Calculated properties

| formula | space group | case | theory | remark | result | lab value |
|---|---|---|---|---|---|---|
| La₂Al₂I(11-20) slab | P6₃/mmc, #194 | 6.5-Å-thick slab | PET-OMAD-S (machine-learned potential) | - | surface energy per unit area 0.77 J m-2 | - |
| Bi2S2Se | P2/m | - | MACE-MPA-0+D3(BJ) (machine-learned potential) | - | isotropic shear modulus μ (Hill approximation) 17.63 GPa; aggregate Young's modulus Y (VRH) 45.87 GPa; highest zone-center phonon frequency of the computed cell 258.4 1/cm | - |
| MgCd4ZnO6 | Cm | - | PBE | - | calculated bandgap 0.00 eV | - |
| Ni₂Ga₂S₄BrCl₃ | - | 2D slab | PET-OMat-S (machine-learned potential) | - | alloy formation energy referenced to the corresponding NiGaS₂Br₂ and NiGaS₂Cl₂ sheets -4.881 meV atom⁻¹ | - |
| Heusler LiPd₂Ge(110) slab | - | 8.5-Å-thick slab | PBEsol | - | surface energy per unit area 1.01 J m-2 | - |
| Al | - | (311) slab, thickness ~11 Å, In replacing the outermost Al atoms | PBEsol | doubtful | density of electronic states g(E) within roughly 0.2 eV on either side of the Fermi level 0.345 states/eV per atom | - |
| InGaAl₂P₄ | R3m, #160 | - | PBEsol | doubtful: the cell and its end members may not have kept one structure | enthalpy of mixing ΔH_mix from the R3m end members InAlP₂ and GaAlP₂ 8.564 meV atom⁻¹ | - |
| L21-Ni₂TiAl | - | - | PBEsol | - | density of electronic states g(E) within roughly 0.4 eV on either side of the Fermi level 0.766 states/eV per atom | - |
| Si₃GeAs₄O₂ | P1, #1 | - | PBE | - | calculated bandgap 0.77 eV | - |
| PtCu₄ | - | (001) slab, approximately 13 Å thick, {110} in cubic notation, with gold replacing the outermost copper | PBE | - | density of electronic states g(E) within roughly 0.2 eV on either side of the Fermi level 0.430 states/eV per atom | - |
| low quartz (SiO₂) | - | - | HSE06 | - | calculated widest band gap in the vicinity of the Fermi level 7.691 eV; calculated energy of the lowest unoccupied state relative to the highest occupied state 7.691 eV | band gap = 9.0 eV (quartz, approximate) |
| SrCaTi₂O₆ | I-42m, #121 | indium replacing titanium, 1 of 8 replaced | PBEsol | - | cell parameter a 5.457 Å; lattice constant c 7.887 Å; mean distance between the dopant and its 6 nearest neighbours 2.099 Å; per-atom volume change ΔV/V_0 2.603 % | - |
| Li₂NbBiO₆ | R3, #146 | zirconium replacing bismuth, 1 of 4 replaced | r2SCAN | - | calculated widest band gap in the vicinity of the Fermi level 2.172 eV; calculated energy of the lowest unoccupied state relative to the highest occupied state 0.000 eV | - |
| Si₂CGe | Pmm2, #25 | antimony replacing silicon (next to 2 Ge and 2 Si), 1 of 16 replaced | PBE | - | ΔE_sub 1.37 eV | - |
| Ga5P2As3 | R3m | (11-20) surface, 7.9 Å film | r2SCAN | - | E_vac − E_VBM 5.36 eV | - |
| RhCo(11-20) slab | R-3m, #166 | 9.1-Å-thick slab | PBE | - | magnetization M 1.20 μB per atom | - |
| Hf₆Co₃NiSi₆ | Cm, #8 | - | PBEsol | - | formation energy -0.92 eV/atom | - |
| rhombohedral In₂O₃ | - | - | r2SCAN | - | calculated bandgap 1.80 eV | optical gap = 3.7 eV (corundum (α)) |
| Sb₂Te₃ | R-3m, #166 | neutral copper at an interstitial site, 35-atom supercell | PBE+D3(BJ) | - | largest displacement magnitude among host-lattice atoms 0.156 Å | - |
| YbBiSb | Amm2, #38 | - | PBE | - | cell parameter a 4.531 Å; b-axis length 4.573 Å; lattice constant c 16.72 Å | - |
| HgZnTe2 | R3m | - | PBEsol | - | calculated bandgap 0.00 eV | - |
| CdAl₅(001) slab | P2/m, #10 | 14.4-Å-thick slab | WC | - | density of electronic states g(E) within roughly 0.2 eV on either side of the Fermi level 0.412 states/eV per atom | - |
| ordered RuP₀.₅As₀.₅(010) slab | Pmc2₁, #26 | 6.5-Å-thick slab | PBE | - | density of electronic states g(E) within roughly 0.2 eV on either side of the Fermi level 0.600 states/eV per atom | - |
| HfMoP₂ | Imm2, #44 | - | PBEsol | - | density of electronic states g(E) within roughly 0.2 eV on either side of the Fermi level 0.194 states/eV per atom; ⟨v_F⟩ 3.087 10⁵ m/s | - |
| HfTi2N3 | I4/mmm | (110) surface, 6.5 Å film | PBEsol | - | surface energy per unit area 1.52 J m-2 | - |
| α-TiNI | Pmmn | sheet, 1 layer | SCAN | - | E_vac − E_VBM 5.47 eV | - |
| Hg₈SeS₃Te₄ | P3m1, #156 | - | Stillinger-Weber (force field) | - | single-crystal elastic constant C44 15.76 GPa; highest zone-center phonon frequency of the computed cell 324.9 1/cm; enthalpy of mixing ΔH_mix from the P3m1 end members Hg₂SeTe and Hg₂STe 0.017 meV atom⁻¹ | - |
| diamond-cubic Ge | Fd-3m | (001) surface, 8.5 Å film, hydrogen-capped | PBEsol | - | EA 3.60 eV | - |
| In3AlGa2Se3Te3 | - | sheet | revPBE+D3 | doubtful | E_vac − E_VBM 4.80 eV | - |
| ordered RuGe₀.₅Si₀.₅(001) slab | P2₁, #4 | 9.5-Å-thick slab | LDA | doubtful: it includes the strain energy of another functional's geometry | surface energy per unit area 2.67 J m-2 | - |
| GeSiO4 | Pmn21 | (100) surface, 5.6 Å film | PBE+D3(BJ) | doubtful: it includes the strain energy of another functional's geometry | surface energy per unit area 1.21 J m-2 | - |
| Mg₂Zn(10-10) slab | P-62m, #189 | 18.5-Å-thick slab | WC | doubtful: it includes the strain energy of another functional's geometry | surface energy per unit area 0.90 J m-2 | - |